Cu2ZnSnSe4 (space group I-42m), +1.5% biaxial strain in the (001) plane by PBE -> elastic strain energy 1.983 meV per atom
Ru3Ir (space group Pmm2, #25) by PBE -> length of lattice vector a 2.728 Å, cell parameter along the b axis 4.317 Å, lattice constant c 4.732 Å, theoretical density 14.76 g/cm³, mean distance to the closest neighbouring atom 2.670 Å, smallest first-neighbour distance of iridium 2.675 Å